Simulation summary

crystal	symmetry	case	functional	calculated height of the onset of absorption above the band gap [eV]	refractive index at 589 nm	birefringence at 589 nm
Ba5(BO3)3Br	C2221	gap: HSE06, wavelength: 589, thickness: 500	an independent-particle absorption spectrum (r2SCAN, shifted to HSE06's gap)	0.77	1.78	0.007